Calculated properties

Q: What does DFT-r2SCAN give for Pb₅Se₂Te₃ (R-3m, rhombohedral)?
A: The ΔHf is -0.57 eV/atom.

Task: estimate the DFT-PBE result for TmMnCu₁₂ (Fm-3c, cubic).
Answer: ΔHf 0.00 eV/atom

Q: What does DFT-r2SCAN give for WMoSi4 (Cmme)?
A: The ΔHf is -0.38 eV/atom.

Task: estimate the DFT-PBE result for Zn₂SSe (P-4m2, tetragonal).
Answer: ΔHf -0.76 eV/atom

Task: estimate the MACE-MPA-0 (machine-learned potential) result for LaYLu₂O₆ (R32, rhombohedral).
Answer: ΔHf -3.65 eV/atom

Q: What does MACE-MPA-0 (machine-learned potential) give for Pb₃SrNb₂O₉ (P-3m1, trigonal)?
A: The ΔHf is -2.19 eV/atom.

Q: What does DFT-PBE give for CrTaNb4N6 (P3m1)?
A: The ΔHf is -1.00 eV/atom.

Task: estimate the r2SCAN+rVV10 result for AgCuPdSn (Pm, monoclinic) (remark: doubtful: it includes the strain energy of another functional's geometry).
Answer: ΔHf -0.17 eV/atom

Q: What does SevenNet-0 (machine-learned potential) give for GeHfO3 (I4/m)?
A: The ΔHf is -2.49 eV/atom.

Q: What does PBE+U give for Mn₂Sn₂O₇ (Fd-3m, cubic)?
A: The ΔHf is -1.78 eV/atom.

Task: estimate the DFT (LDA) result for Ge₃Sb₂Se₃Te₃ (C2/m, monoclinic).
Answer: ΔHf -0.08 eV/atom

Task: estimate the DFT-PBE result for Zr₉Cr₄Si (P6₃/mmc, hexagonal).
Answer: ΔHf -0.07 eV/atom

Task: estimate the DFT (LDA) result for TiNb₄CN₄ (C2/m, monoclinic).
Answer: ΔHf -1.63 eV/atom

Q: What does DFT (LDA) give for IrNiSi₄ (P4/mmm, tetragonal)?
A: The ΔHf is -0.53 eV/atom.

Task: estimate the DFT-r2SCAN result for AlInGa₆Sb₈ (F-43m, cubic).
Answer: ΔHf -0.22 eV/atom

Q: What does r2SCAN+D3(BJ)-ATM give for Sn₄S₃Se₅ (Cm, monoclinic) (remark: doubtful: it includes the strain energy of another functional's geometry)?
A: The ΔHf is -0.48 eV/atom.

Q: What does DFT-PBEsol give for Lu₄C₂TeSe (R3m, rhombohedral)?
A: The ΔHf is -0.50 eV/atom.

Task: estimate the DFT-PBE result for Ge2ZrTiO6 (Amm2).
Answer: ΔHf -2.28 eV/atom

Q: What does DFT-r2SCAN give for In6AsSb5 (P3m1)?
A: The ΔHf is -0.25 eV/atom.

Task: estimate the DFT-r2SCAN result for Cd₃Zn₅O₈ (Pm, monoclinic) (remark: doubtful: it includes the strain energy of another functional's geometry).
Answer: ΔHf -1.45 eV/atom

Q: What does DFT (LDA) give for AlB₃N₄ (Imm2, orthorhombic) (remark: doubtful: it includes the strain energy of another functional's geometry)?
A: The ΔHf is -1.14 eV/atom.

Q: What does PW91 give for TiTaSi (Pnma, orthorhombic) (remark: doubtful: it includes the strain energy of another functional's geometry)?
A: The ΔHf is -0.56 eV/atom.

Task: estimate the DFT-PBEsol result for W₂TaSi₃ (Cm, monoclinic).
Answer: ΔHf -0.32 eV/atom

Task: estimate the PBEsol+D3 result for cubic perovskite BaGeO3 (Pm-3m) (started as Pm-3m) (remark: doubtful: it includes the strain energy of another functional's geometry).
Answer: ΔHf -2.28 eV/atom

Task: estimate the DFT-PBEsol result for La₃Sc₃Hg₂C₂ (P-4m2, tetragonal).
Answer: ΔHf -0.36 eV/atom

Q: What does DFT (LDA) give for CoCuAl₆ (P-6m2, hexagonal)?
A: The ΔHf is -0.19 eV/atom.

Experimentally, GeSe (Pnma) has a formation enthalpy of -50.3 kJ/mol, or -0.26066 eV/atom (298.15 K).
Q: What does MACE-MPA-0 (machine-learned potential) give for GeSe (P63mc) (remark: doubtful: it includes the strain energy of another functional's geometry)?
A: The ΔHf is -0.10 eV/atom.

Q: What does MACE-MPA-0 (machine-learned potential) give for Hg₂PBr (P3m1, trigonal)?
A: The ΔHf is 0.00 eV/atom.

Q: What does r2SCAN+rVV10 give for CdGa₅P₄ (R3m, rhombohedral) (remark: doubtful: it includes the strain energy of another functional's geometry)?
A: The ΔHf is -0.29 eV/atom.

Q: What does WC give for nickel orthotitanate (Fd-3m, cubic) (remark: doubtful: it includes the strain energy of another functional's geometry)?
A: The ΔHf is -1.81 eV/atom.

Task: estimate the revPBE+D3(BJ) result for InGaAl₂S₆ (R3, rhombohedral) (remark: doubtful: it includes the strain energy of another functional's geometry).
Answer: ΔHf -0.97 eV/atom

Task: estimate the DFT-PBEsol result for TiTaAl₄ (Imma, orthorhombic).
Answer: ΔHf -0.33 eV/atom